| compound | symmetry | case | theory | result |
|---|---|---|---|---|
| rhombohedral Mn2NiHgO6 | R3 | - | r²SCAN+DMFT at 600 K with no U on the anions, paramagnetic, at long wavelengths | static electronic refractive index (DFT+DMFT) 2.62 |
| cubic IrBaP | P213 | (210)-oriented surface | r²SCAN+rVV10 | work function Φ 3.05 eV |
| yttrium aluminum garnet (Al5Y3O12) | - | temperature: 600 | DFT (r2SCAN) | phonon thermal conductivity κ_ph in the direction where it is highest, from the Boltzmann equation with r2SCAN at 600 K 5.05 W/m-K; κ_L (avg., isotopically pure, 600 K, r2SCAN-BTE) 5.07 W/m-K; four-phonon contribution to the total scattering rate of heat-carrying phonons at 600 K (BTE, r2SCAN) 6.0 %; phonon MFP at 50% of cumulative κ_L at 600 K from the Boltzmann transport equation with r2SCAN 66.9 nm; lattice thermal conductivity along the a axis at 600 K from the Boltzmann transport equation with r2SCAN 5.05 W/m-K; κ_lat,b (600 K, BTE, r2SCAN) 5.05 W/m-K |
| cubic RhY4H12 | Im-3m | - | DFT (r2SCAN) | computed electronic band gap 0.00 eV |